Compound & Case & Functional & Remark & q(E$_F$ = E$_{VBM}$), 4H-SiC [e] & Most stable charge state when E$_F$ lies at the CBM of 4H-SiC [e] \\
\hline
Si dangling bond (backed by three C) with added SH near the interface of SiO2 on the polar faces of 4H-SiC & 0.8 Å from the SiO$_2$/4H-SiC(0001) Si-face interface (interface 1), on the 4H-SiC side & HSE06 & one site in one model; shallow levels aren't counted; a lower structure may be missing; the passivant also bonds to other atoms & 1 & 0.00 \\